DD-RSH-CAM run on zinc-blende ZnS [F-43m], Ta on Zn's site finished: emission bandwidth at 300 K for electron capture by a center of charge +2 = 0.35 eV
r²SCAN-D4/SMD//B3LYP-D4 with no outer waters run on the aqueous conversion of [Bi(C2H7NO)(OH)(H2O)3]²⁺ (pentagonal pyramidal, singlet, ligand bound by 1 alcohol OH and 1 amine N, protonated at coordinated alcohol O) to [Bi(C2H6NO)(H2O)5]²⁺ (pentagonal bipyramidal, singlet, ligand bound by 1 alcohol O and 1 amine N), balanced by liquid water; ligand, in any protonation state: ethanolamine (remark: not checked against measurements) finished: ΔG° at 25 °C = 6.1 kJ mol⁻¹
DFT (LDA) run on HfO2 in the polar orthorhombic (Pca2₁) phase with anion-site N (3.12%) and compensating vacancies on 1.56% of the O sites, (001) film, in-plane strain 0% (biaxial), Hf32O61N2 cell, uniform P → −P path via the tetragonal structure (remark: the same calculation in r2SCAN+rVV10 missed its lab check; real films switch at far lower fields) finished: intrinsic coercive field from max. dE/dP along the path, forward switching = 16.3 MV/cm, intrinsic switching field from the maximum slope of the energy path, backward = 13.1 MV/cm
RPBE//r²SCAN+rVV10 run on bare RuO2(110), etch step *Ru + *OH + HF(g) → *Ru-F + H2O(g) (HF turning OH into H2O; once the site has reacted with 1 HF), 1.18 nm² cell (remark: not checked against measurements; a better way to the gas may need less; its electronic state is in doubt; r2SCAN+rVV10's magnetism here may be an artefact) finished: reaction energy of the product desorption step = 1.42 eV